Simulation summary

Compound  Symmetry  Case  Theory  Remark  Result
H-passivated Ge(100)-2×1 surface made up of H–Ge–Ge–H dimers  -  band of the bend of GeH bonded to three Ge (2 modes per cell) at the reacting site after the step Ge-H* + HfCl4 → Ge-HfCl3* + HCl, simulation cell of 1.3 nm²  PBEsol  the product may have lower forms  intensity-weighted band center in the harmonic approximation 531 1/cm
Al₂SiO₅-on-GaN heterostructure with (0001) substrate orientation  -  Al atom (bonded to 5 O at 1.72 to 2.21 Å; 1.9 Å into the amorphous Al2SiO5 from the interface at the Ga face (0001) of GaN) in a stack  r2SCAN ΔSCF on HSE06 geometries  atoms' shifts narrowly missed their lab check; one small model of the interface; the frozen core made Al's shifts 12% off in test molecules  Al 2p binding energy shift relative to the average inside the amorphous Al₂SiO₅ -0.44 eV
In₃S₄  No. 227  at the r2SCAN equilibrium geometry  r2SCAN+SOC  -  average carrier speed at the Fermi level 6.10 ×10⁵ m/s
aqueous Si(NH₂)₃-NHSi(CH₃)₃ + H₃PO₄ reaction (Si–N cleavage, SiCN cluster model)  -  3 additional explicit water molecules, 1 M etchant, associative mechanism  ωB97M-V/C-PCM//B3LYP-D4  this method missed its lab check; the change with temperature is unreliable; probably overstates the barrier, as another protonated group would leave first; ωB97M-V's Si-N barriers are far below those from measured etch rates  log10 of the Eyring rate constant per bond (s⁻¹) at 80 °C and 1 M etchant 6.5; log10 of the Eyring rate constant per bond (s⁻¹) at 160 °C and 1 M etchant 6.6
the reaction Co(EtCp)2(g) + 2 SiH2Cl2(g) → CoSi2(s) + 2 cyclo[C(CHCH3)CHCHCHCH](g) + H2(g) + 4 HCl(g)  -  -  optB88-vdW//rev-vdW-DF2  this method missed its lab check, putting depositions too far uphill  ΔEel for the reaction 3.76 eV; reaction free energy at 200 °C with each gas at 1 bar 0.85 eV; reaction free energy at 300 °C with each gas at 1 bar 0.32 eV; reaction free energy at 400 °C with each gas at 1 bar -0.21 eV
bare TiN(100)  -  reaction Ru(C6H6)(chd) → Ru(chd)* + C6H6* (Ru(C6H6)(chd) = (benzene)(1,3-cyclohexadiene)ruthenium) at a full inhibitor layer of aniline (bound by aniline → C6H6N* + ½ H2; 4.5 per nm²), less one molecule per cell,, 1.78 nm² cell  optB88-vdW//r2SCAN+rVV10  not checked against measurements  adsorbed-product state energy with respect to the isolated reactants -0.07 eV
non-crystalline InGaZnO₄ formed by cooling at 270 kelvin per picosecond  -  O atom (bonded to 1 In, 1 Ga and 2 Zn; to 1 Ga and 2 Zn without the defect; 3.12 Å from the defect) at interstitial H (charge -1; as a hydroxyl; nearest metals Ga at 2.4 Å, In at 2.6 Å, In at 2.6 Å, Zn at 3.0 Å and Ga at 3.2 Å)  r2SCAN  not checked against measurements; a learned potential made the glass; it may ionize in a larger cell; metals trap two of the electrons, and in HSE06 such forms are almost never as stable as charge +1; includes a lasting rearrangement of the glass; without the cell's charged background, about 0.2 eV higher per unit of positive charge; with the core hole its sign may differ  ΔEB(O 1s, initial state) with respect to the pristine-film O average -0.50 eV; O 1s binding energy shift in the initial-state approximation, relative to the same atom without the defect 0.29 eV
carborundum  No. 186  S on C's site at the triple Shockley stacking fault (5,3) on (0001), polytype 4H, Zhdanov numbers along the outward normal of the Si face, net charge 0  r2SCAN (VASP)  the charge may not stay on the guest  Q_Bader(S), site nearest the fault plane -1.6 e; distance from S on the site closest to the fault plane to its nearest Si neighbor 2.185 Å; off-site shift Δr(S) at the site closest to the fault 0.02 Å; Bader charge of S far from the fault -1.6 e; smallest sulfur–silicon separation well away from the fault 2.161 Å; S off-site displacement (far from the fault plane) 0.07 Å
amorphous ternary In-Zn-O oxide, In:Zn = 2:1 by atom count  -  -  DD-PBE0  a learned potential made the glass  ion-clamped dielectric constant 4.06
amorphous phase of OsSi  -  quenched from the melt  PBEsol  not fully relaxed; a learned potential made the glass  DOS(EF) 0.42 states/(eV atom); energy above the Pm-3m crystal 0.283 eV/atom
isolated neutral Al–Sc diatomic system  -  lowest state found, impact parameter b = 0, vs. Ecm  scalar-relativistic r2SCAN  not checked against measurements  internuclear separation at closest approach for E = 1000 eV 0.4265 Å; internuclear separation at closest approach for E = 3000 eV 0.2688 Å
polar dissociation of an isolated AsOF₂ molecule to AsF₂⁺ and O⁻ by electron impact  -  -  CCSD(T)//ωB97X-D3(BJ)  not checked against measurements  reaction threshold energy from thermochemistry at 0 K 11.03 eV
perovskite-type SrTiO₃ in which barium replaces 3 of the strontium atoms in 4 formula units  -  lowest arrangement found, (001) film at -1% biaxial strain, space group Pm, pseudocubic axes a ≤ b, single domain at 0 K and fixed strain  r2SCAN+rVV10 with PBEsol's Born charges and ε∞  this method missed its lab check; functionals give different space groups; for one orientation of the dopants; the cell is polar, so this may be a frozen ferroelectric's response; r2SCAN+rVV10 missed a lab check of how strain shifts anatase's soft mode; omits the quantum motion that keeps real SrTiO3 non-polar  P_ind normal to the film (E = 1 MV/cm, softer sense) 3.23 μC/cm2; stored energy density U (E = 1 MV/cm, out of plane, softer polarity) 1.63 J/cm³
diamond cubic elemental silicon  -  complex of substitutional Ag and H in an interstitial position, charge +1, spin 1/2, about C1 symmetry, nucleus: Si with 4 Si at 2.36 to 2.37 Å, 3.76 Å from the atom with the most spin  r2SCAN on HSE06 geometries  -  ∫(ρ↑ − ρ↓) dV over the atom's Voronoi cell 0.032 electrons
In-Ga-Zn oxide (amorphous, 1:3:6 metal atomic ratio)  -  H that isn't a hydroxyl's at interstitial H (charge 0; with a neutral H atom or a hole on O)  LAK on r2SCAN geometries  a learned potential made the glass; such forms are almost never the stable ones; some sites aren't minima in HSE06; most sites ionize in HSE06  mean ¹H Fermi contact hyperfine coupling across 11 sites 733 MHz; A_iso(¹H) (min. of 11 sites) 293 MHz; ¹H Fermi contact hyperfine coupling (highest of 11 sites) 1140 MHz; site-to-site variation in the isotropic ¹H hyperfine coupling (1σ, 11 sites) 251 MHz
GaN(10-10), with one F on each top Ga and one H on each top N  -  etch step *NH + HBr(g) → Br (on 1 Ga) + *NH-H (HBr splitting its H-Br bond), 0.99 nm² cell  transition-state theory on HSE06-D3(BJ)//r2SCAN+rVV10  not checked against measurements  common logarithm of the rate in s⁻¹ per empty site for crossing the barrier from the gas at 1 Torr and 25 °C -22.5; common logarithm of the rate in s⁻¹ per empty site for crossing the barrier from the gas at 1 Torr and 250 °C -11.8; common logarithm of the rate in s⁻¹ per empty site for crossing the barrier from the gas at 1 Torr and 600 °C -6.0; log10 of the rate constant in s⁻¹ for reaction from the adsorbed state at 25 °C -21.1; log10 of the rate constant in s⁻¹ for reaction from the adsorbed state at 250 °C -7.1; log10 of the rate constant in s⁻¹ for reaction from the adsorbed state at 600 °C 0.4
β-Si3N4(0001) with 6.0 NH2 and 6.0 NH per nm²  -  etch step (*N)2(*NH)Zr(NH2) + HF(g) → (*N)2(*NH)ZrF + NH3(g) (HF replacing NH2; Zr in place of the reacting Si atom; the site also has a dative bond to *NH), 1.50 nm² cell  r2SCAN+rVV10  the saddle covers only a later part of the step; the saddle may be that of another motion  change Δp in the outward component of the cell's electric dipole moment from the starting surface to the activated complex -0.12 e Å
single N₂ molecule on a suspended graphene membrane with a nanopore left by one missing six-membered ring and 6 oxygen atoms replacing the rim carbons  -  -  HSE06-D3(BJ) on r2SCAN+rVV10 geometries  r2SCAN+rVV10 missed its lab check on the few such cases measured  physisorption energy (negative if bound) -0.134 eV
columbium  No. 229  slip by [001] on (100)  r2SCAN  not checked against measurements  unstable stacking energy, atoms relaxed only perpendicular to the fault plane 2041 mJ/m²; fractional slip displacement at the energy maximum, relaxed only along the plane normal 0.5; maximum restoring stress, relaxation along the plane normal only 20.91 GPa
silicon nitride wet-etch step in which water, aided by NH₃, cleaves the Si-N bond of the model cluster Si(NH₂)₃-N(SiH₃)₂ in aqueous solution  -  3 additional explicit water molecules, 1 M etchant, associative mechanism  ωB97M-V/SMD//B3LYP-D4  this method missed its lab check  Eel(reactant complex) − Eel(separated reactants) -42.0 kJ/mol; TS1 electronic energy relative to infinitely separated reactants (Si-O bond forming, H transferring) -5.7 kJ/mol; electronic energy of INT1 (adduct) relative to the isolated reactants -19.6 kJ/mol; electronic energy of the hydrogen-transfer transition state (TS2) referenced to the infinitely separated reactants -5.8 kJ/mol; electronic energy of the second intermediate (adduct) relative to the isolated reactants -67.8 kJ/mol; ΔE‡ of TS3 for 2 H transfers, measured from the separated reactants -24.3 kJ/mol
In-Ga-Zn oxide (amorphous, 1:1:4 metal atomic ratio)  -  nearest metal to an H on metal at interstitial H (charge -1)  LAK ΔSCF on r2SCAN geometries  not checked against measurements; a learned potential made the glass; some sites include a lasting rearrangement of the glass; most sites probably have a lower form  Ga 2p binding energy shift scatter (1σ, 4 sites where the selected atom is Ga) 0.34 eV; Zn 2p binding energy shift scatter (1σ, 10 sites where the selected atom is Zn) 0.16 eV
monoclinic HfO2  P21/c  Sr on Hf's site, net spin 1 μB at charge -1 and 0 μB at charge -2  DD-r2SCAN  one charge is never the lowest (negative U); such values missed their lab check  vertical PL energy, conduction band electron captured by the defect at q = -1 3.33 eV
isolated neutral Ne–Te diatomic system  -  classical trajectories on the repulsive branch of the lowest potential curve found, at the stated c.m. energy  scalar-relativistic Hartree-Fock  not checked against measurements  diffusion cross section at 100 eV 3.47 Å²; diffusion cross section at 300 eV 2.13 Å²; diffusion cross section at 1000 eV 1.03 Å²; diffusion cross section at 3000 eV 0.484 Å²
dried amorphous SiO2, with strained, exposed Si and 1.4 free OH per nm²  -  S atom (in C2H5S; bonded to C, and to Si of the surface; accepting an H bond from O) of reacted EtSH (split into C2H5S (on Si) and H (on O)), coverage 0.69 per nm²  r2SCAN ΔSCF on r2SCAN+rVV10 geometries  not checked against measurements; one small patch, and a learned potential made the glass; the surface is metastable, as it has a lower form; other products may be lower  ΔBE(S 2p3/2) vs. S bonded to H and C in EtSH(g) -0.95 eV; initial-state part of the S 2p3/2 shift (relative to S bonded to H and C in gaseous EtSH) 0.38 eV; final-state (screening) part of the S 2p3/2 shift (relative to S bonded to H and C in gaseous EtSH) -1.33 eV